Computed values

Q: What does TASK give for VS2 (Pa-3, cubic) (spins up-up-down-down)?
A: The largest local spin magnetic moment μ_spin is 2.379 μ_B.